{"formula": "ordered Hf0.5Zr0.5O2", "sg": "No. 7", "case": "La–Ga complex (La_Zr–Ga_Hf), polar orthorhombic phase, Hf and Zr in alternate (001) planes, charge -1, spin 1/2, about C1 symmetry, nucleus: La with 8 O at 2.32 to 2.78 Å, part of the defect, 4.43 Å from the atom with the most spin", "xc": "PBEsol on HSE06 geometries", "remark": "this charge is never the stable one; the isotropic part lacks core polarization", "isotropic ¹³⁹La hyperfine coupling a [MHz]": 42.8, "axial ¹³⁹La hyperfine coupling b (A∥ = a + 2b) [MHz]": 26.1}
{"formula": "MgZnO2 (Pmc21) with Si on 6.25% of the Mg sites (1.3×10²¹ cm⁻³)", "case": "ordered alloy, periodic array of neutral dopants, at the undoped r2SCAN lattice, no spin-orbit coupling", "xc": "r2SCAN", "remark": "not checked against measurements", "band velocity relative to the undoped band's (corrected for the array's band folding, at the Fermi surface)": 0.98, "spectral weight kept by the unfolded band (at the Fermi surface) [%]": 91, "share of the band on Si (at the Fermi surface) [%]": 1.4, "share of the band on the replaced atom before doping (at the Fermi surface) [%]": 0.5}
{"formula": "extra O atom at an interstitial site near the amorphous Al2O3/amorphous In3GaZn2O8 interface", "case": "2.8 Å into the amorphous In3GaZn2O8 from interface 1, bonded to 1 In + 1 O + 1 Zn at charge +2, bonded to 1 Al + 2 In + 1 Zn at charge -2, Fermi level at the VBM of amorphous In3GaZn2O8, against O2 molecules", "xc": "r2SCAN", "remark": "one site in one model; not converged with the cell's size; not checked against measurements", "formation energy (charge 0) [eV]": 0.72}
{"formula": "La at the Σ3 (111)[1-10] symmetric tilt grain boundary in fcc Cu", "case": "one solute atom per 0.66 nm²", "xc": "r2SCAN", "remark": "not checked against measurements", "free-surface segregation energy from a substitutional site in bulk Cu (negative if bound) (solute at its most stable site on either fracture surface) [eV]": -3.30}